First-principles data

[r2SCAN+rVV10 with HSE06 band edges] VIr3(111)/PtS2(0001) interface (remark: this method failed a lab check: a barrier's change between two metals on one substrate): Ec − EF at the interface = 0.64 eV, EF − Ev at the interface = 0.56 eV
[r2SCAN+rVV10] Ag2SiS3(001)/AlTaO4(010) junction: work of separation = 0.63 J/m2, shortest film–substrate distance = 2.30 Å, interface dipole Δ = -0.36 eV
[r2SCAN+rVV10] epitaxial SrZr0.75Ti0.25O3/Ge(001) junction, with 4 added O atoms (remark: it rests on a soft mode; an idealized interface; not checked against measurements): relaxed-ion A/C of the interface = 8.7 m²/F, static EOT adder with relaxed ions = 3.0 Å
[r2SCAN+rVV10] Pd2Si(10−11) (Fe2P type) with a Pb(111) overlayer: work of separation = 1.64 J/m2, W_adh (upper limit 2 × metal surface energy) = 0.93 J/m2, wetting angle = 0 deg, film–substrate separation = 1.69 Å
[r²SCAN] a-Si0.6Zn0.4O1.6/1L WSe2 interface (remark: a learned potential made the glass; this method failed its lab check): ρ (insulator) = 3.033 g/cm³, electronic dielectric constant of the gate insulator = 2.444
[r2SCAN+rVV10 with HSE06 band edges] Cu(100)/tetragonal BaTiO3(100) interface (remark: this method failed a lab check: a barrier's change between two metals on one substrate): Ec − EF at the interface = 0.12 eV, EF − Ev at the interface = 3.16 eV
[r2SCAN with HSE06 band edges] crystalline Hf3WN4 in contact with a-ZrO2, with 2 interfacial O atoms per nm² (remark: a learned potential made the glass; doubtful): EF − Ev at the interface = 4.20 eV
[r2SCAN+rVV10] Cmcm Zr3AlN(010) on C2/m In2Si2O7(010): shortest film–substrate distance = 2.22 Å, interface dipole Δ = 0.55 eV
[HSE06 + SOC] GaAs0.375P0.1875Sb0.4375–Zn0.4375Cd0.1875Mg0.375Se heterointerface, strained to InP (110): VBO (GaAs0.375P0.1875Sb0.4375 relative to Zn0.4375Cd0.1875Mg0.375Se) = 1.656 eV, theoretical energy gap of GaAs0.375P0.1875Sb0.4375 = 0.730 eV, theoretical energy gap of Zn0.4375Cd0.1875Mg0.375Se = 2.404 eV
[r2SCAN+rVV10] InGaSb2(100) [zincblende (110)]/SiGe(110) junction: work of separation = 1.41 J/m2, shortest film–substrate distance = 2.38 Å, interface dipole Δ = -0.54 eV
[r2SCAN+rVV10 with HSE06 band edges] Zr3GeO8(001) deposited on Cs2SnCl6(100): VBO (Zr3GeO8 relative to Cs2SnCl6) = -0.57 eV, CBO (Zr3GeO8 relative to Cs2SnCl6) = 1.23 eV
[r²SCAN] Ti dopant on the interfacial Pt site of the PtSi(001)/Si(001) contact, 0.84×10¹⁴ cm⁻² (remark: the Fermi level reaches a band edge; an idealized interface; this method failed its lab check): n-SBH shift relative to the undoped interface = -0.06 eV
[r2SCAN+rVV10 with HSE06 band edges] Al(110)/SiC2N4(110) interface (remark: this method failed a lab check: a barrier's change between two metals on one substrate): Ec − EF at the interface = 2.52 eV, EF − Ev at the interface = 3.05 eV
[a dielectric-dependent hybrid + SOC] KTa0.5Nb0.5O3–La0.5Bi0.5GaO3 heterointerface, strained to La0.5Bi0.5GaO3 (001): VBO (KTa0.5Nb0.5O3 relative to La0.5Bi0.5GaO3) = -0.775 eV, theoretical energy gap of KTa0.5Nb0.5O3 = 3.399 eV, theoretical energy gap of La0.5Bi0.5GaO3 = 4.082 eV
[r²SCAN] GaAs(001)/ScB2 interface: specific interface energy γi = 0.70 J/m2
[r2SCAN+rVV10 with HSE06 band edges] F-43m CdS(110) on P-3m1 TiS2(0001): VBO (CdS relative to TiS2) = -0.41 eV, CBO (CdS relative to TiS2) = 1.09 eV